Simulation summary

According to r2SCAN+U+rVV10, In2VBr4 [Pbam, No. 55] has a hole mass (along b) of 0.59 m_e, a hole mass (along c) of 0.77 m_e and a hole mass (along a) of 0.98 m_e.

According to r2SCAN, Ba2PtH6 [Cmce, No. 64] has a hole mass (along c) of 0.38 m_e, a hole mass (along b) of 0.39 m_e and a hole mass (along a) of 37 m_e.

At the r2SCAN+U level, Tl2CoF4 [C2/m] shows a hole mass (along b) of 8.8 m_e, a hole mass (at 22° from [101]) of 26 m_e and a hole mass (at 8° from [10−1]) of 41 m_e.

According to r2SCAN+U, RbCoTeO6 [P312] has a hole mass (in the ab plane) of 2.1 m_e and a hole mass (along c) of 15 m_e.

At the r2SCAN+rVV10 level, Tl3Nd2SmSe6 [C2/m, No. 12] shows a hole mass (normal to the ab plane) of 0.19 m_e, a hole mass (along a) of 0.39 m_e and a hole mass (along b) of 0.39 m_e.

At the r2SCAN level, Cu3Mo2O8(OH)2 [P-1, No. 2] shows a hole mass (at 17° from the normal to the ac plane) of 8.5 m_e and a hole mass (at 17° from [10−1]) of 15 m_e.

According to r2SCAN, Cs2Rb3TlF6 [C2/m, No. 12] has a hole mass (along b) of 2.5 m_e and a hole mass (at 2° from c) of 16 m_e.

According to r2SCAN, BaSnV2O8 [P-3] has a hole mass (in the ab plane) of 3.5 m_e and a hole mass (along c) of 3.0 m_e.

According to r2SCAN+rVV10, Rb2CaNpTe4 [P2/m, No. 10] has a hole mass (along a) of 0.39 m_e and a hole mass (along b) of 2.7 m_e.

At the r2SCAN level, Li10Zn3Ge4O16 [P1, No. 1] shows a hole mass (along b) of 3.4 m_e, a hole mass (along a) of 10 m_e and a hole mass (along c) of 39 m_e.

At the r2SCAN+rVV10 level, C4H9Br2NO2 [P2_12_12_1, No. 19] shows a hole mass (along c) of 17 m_e, a hole mass (along a) of 27 m_e and a hole mass (along b) of 41 m_e.

According to r2SCAN+rVV10, C24H26Br2Si2 [P-1, No. 2] has a hole mass (at 10° from a) of 1.9 m_e, a hole mass (at 5° from b) of 11 m_e and a hole mass (normal to the ab plane) of 39 m_e.

According to r2SCAN, NaInF3 [C2/m, No. 12] has a hole mass (along b) of 1.3 m_e.

According to r2SCAN, Na3La9O3(BO3)8 [P-62m] has a hole mass (in the ab plane) of 1.9 m_e.

According to r2SCAN+U+rVV10, Cs2GaTiBr6 [Immm, No. 71] has a hole mass (along a) of 4.9 m_e, a hole mass (along c) of 5.3 m_e and a hole mass (along b) of 7.2 m_e.

At the r2SCAN+rVV10 level, Bi2ScS4Br [C2/m, No. 12] shows a hole mass (at 13° from the normal to the bc plane) of 0.68 m_e, a hole mass (along b) of 0.70 m_e and a hole mass (at 13° from c) of 1.7 m_e.

According to r2SCAN+rVV10, BiAsSe3 [P2_1/m, No. 11] has a hole mass (at 6° from the normal to the ab plane) of 0.27 m_e, a hole mass (along b) of 0.32 m_e and a hole mass (at 6° from a) of 0.66 m_e.

At the r2SCAN+rVV10 level, C6H12N2O3 [P-1, No. 2] shows a hole mass (at 21° from [111]) of 2.2 m_e, a hole mass (at 9° from [10−1]) of 7.0 m_e and a hole mass (at 12° from b) of 22 m_e.

At the r2SCAN+rVV10 level, C2H8CdN4O8Re2S2 [P-1, No. 2] shows a hole mass (at 4° from c) of 2.3 m_e and a hole mass (at 4° from [1−10]) of 19 m_e.

At the r2SCAN+U level, K2MgNiF6 [P4/mmm, No. 123] shows a hole mass (in the ab plane) of 12 m_e.

According to r2SCAN+U, Zn2Y (BaZnFe6O11) has a hole mass (in the ab plane) of 3.1 m_e.

According to r2SCAN+U, Na2CdCoO4 [I-4] has a hole mass (in the ab plane) of 23 m_e and a hole mass (along c) of 12 m_e.

At the r2SCAN level, SrPtO3 [Cmcm, No. 63] shows a hole mass (along c) of 0.98 m_e, a hole mass (along a) of 5.8 m_e and a hole mass (along b) of 16 m_e.

At the r2SCAN level, CaCd2As2 [P-3m1, No. 164] shows a hole mass (in the ab plane) of 0.34 m_e and a hole mass (along c) of 0.58 m_e.

At the r2SCAN level, Cs2TlCd2F7 [I4/mmm, No. 139] shows a hole mass (in the ab plane) of 1.5 m_e.

At the r2SCAN level, CuAuNb2S4 [P-3m1, No. 164] shows a hole mass (in the ab plane) of 0.44 m_e and a hole mass (along c) of 16 m_e.

According to r2SCAN+rVV10, C4H6CdO2S4 [C2/c, No. 15] has a hole mass (at 2° from c) of 1.8 m_e, a hole mass (along b) of 5.2 m_e and a hole mass (at 2° from the normal to the bc plane) of 15 m_e.

At the r2SCAN level, KGd(SeO4)2 [P-3m1, No. 164] shows a hole mass (in the ab plane) of 8.9 m_e and a hole mass (along c) of 7.8 m_e.

According to r2SCAN+rVV10, C7H10N2O2 [P-1, No. 2] has a hole mass (along c) of 4.1 m_e, a hole mass (at 22° from the normal to the bc plane) of 9.9 m_e and a hole mass (at 12° from [1−10]) of 12 m_e.

At the r2SCAN level, Sr2ZnPN [P21/m] shows a hole mass (along b) of 0.15 m_e, a hole mass (at 3° from c) of 1.1 m_e and a hole mass (at 3° from the normal to the bc plane) of 4.7 m_e.

According to r2SCAN, RbLiPbF6 [P-31c, No. 163] has a hole mass (in the ab plane) of 22 m_e and a hole mass (along c) of 47 m_e.

At the r2SCAN level, CaSn(PO4)2 [C2/c, No. 15] shows a hole mass (at 26° from the normal to the ab plane) of 1.6 m_e, a hole mass (along b) of 1.9 m_e and a hole mass (at 7° from [10−1]) of 8.1 m_e.